B3AlP3As (Pmm2) was studied in PBEsol, where its bulk modulus B equals 131 GPa.
Within HSE06, W3In (Pm-3n) is found to have an average DOS within approximately ±0.2 eV of the Fermi level of 0.354 states/eV per atom, a modulus of rigidity (Hill average) of 120.6 GPa, a polycrystalline Young's modulus (Hill) of 313.4 GPa, an elastic stiffness c11 of 510.2 GPa, an elastic stiffness c12 of 135.4 GPa and an elastic stiffness c44 of 89.09 GPa.
Pb4HgS3Se2 (I4mm) was studied in MACE-MPA-0 (machine-learned potential) (remark: without LO-TO splitting), where its highest optical phonon frequency at Γ equals 218 cm-1.
Nb3Ru (Fm-3m) was studied in LDA (remark: doubtful: differences from other cells or methods may come from unequal k-meshes, smearings or other settings; without LO-TO splitting), where its highest optical phonon frequency at Γ equals 239 cm-1.
BF2 (P21/c) (P = 2 GPa) was studied in rVV10, where its wavenumber of the lowest-lying optical phonon at the Brillouin zone centre (negative if imaginary) equals 39.25 cm-1.
Within HSE06, NaRuF6 (R-3) (biaxial ε_∥ = -1%, (0001) plane) (remark: doubtful: it relaxed to a cell whose proportions differ from the given one's by over 8%) is found to have an atomic volume of 17.2 Å³ per atom.
Within BLYP, InAlNSb (P3m1) (remark: doubtful) is found to have an average DOS within approximately ±0.2 eV of the Fermi level of 0.204 states/eV per atom and a ⟨v_F⟩ of 4.603 10⁵ m/s.
Within r2SCAN+rVV10, Rh2CuAl (P4/mmm) is found to have an atomic volume of 12.8 Å³ per atom.
Within HSE06, ZrTa5C6 (P-3m1) is found to have a calculated band gap of 0.00 eV.
Ti2Au2NiCuZn2 (P-4m2) was studied in PBEsol, where its wavenumber of the lowest-lying optical phonon at the Brillouin zone centre (negative if imaginary) equals 16.58 cm-1.
Within MACE-MPA-0+D3(BJ) (machine-learned potential), aluminum monotelluride (R3m) (P = 6 GPa) is found to have an atomic volume of 26.4 Å³ per atom.
Ta4Hf3NbC4 (P1) was studied in PBEsol, where its average DOS within approximately ±0.4 eV of the Fermi level equals 0.512 states/eV per atom, its modulus of rigidity (Hill average) equals 108.6 GPa, its polycrystalline Young's modulus (Hill) equals 279.0 GPa, its max. Γ phonon freq. (computed cell) equals 680.1 cm-1, its formation energy referenced to the C2/m phases of TaNbC and TaHfC equals -1.613 meV atom⁻¹ and its Hill-averaged Poisson ratio equals 0.285.
In experiments on BaO (NaCl type, Fm-3m), the smallest direct gap is 3.98 eV (single crystal, 2 K, direct gap at X point). Within evGW0@PBEsol, NiAs-type barium oxide is found to have a calculated minimum direct energy gap of 3.867 eV.
Within HSE06, LiLuS2 (R-3m) is found to have a calculated band gap of 2.84 eV.
KHgBiF6 (P-6) was studied in PBEsol, where its wavenumber of the lowest-lying optical phonon at the Brillouin zone centre (negative if imaginary) equals 28.81 cm-1, its relative permittivity ε_r (electronic contribution, averaged over directions) equals 3.365, its n_∞ (orientational average) equals 1.834 and its signed birefringence (n_ε − n_ω) equals 0.082.
Experiment gives PbMoO4 (I41/a) a refractive index of 2.39 (at 633 nm). wulfenite (PbMoO4) (I41/a) was studied in HSE06+BSE, where its binding energy E_b of the lowest-energy direct exciton equals 0.515 eV, its energy of the first bright exciton equals 3.357 eV and its 589 nm refractive index with excitonic contributions included equals 2.547.